Simulation summary

Within PBEsol on HSE06 geometries, the nitrogen–hydrogen complex (N_{O}–Hᵢ) in monoclinic ZrO₂ (charge +1, spin 1/2, on the O site with 3 Zr at a mean 2.09 Å, about C1 symmetry, nucleus: Zr with 6 O at 2.05 to 2.23 Å and 1 N at 2.37 Å, 2.37 Å from the atom with the most spin) (remark: this charge is never the stable one; the isotropic part lacks core polarization) is found to have an anisotropic component (A∥ − A_iso)/2 of the ⁹¹Zr hyperfine tensor of -3.82 MHz.